DFT results

When Li2ClF [P4/mmm, no. 123] is calculated with LDA (remark: doubtful: it includes the strain energy of another functional's geometry), the mixing energy relative to LiF and LiCl in the Fm-3m structure is 195.4 meV atom⁻¹.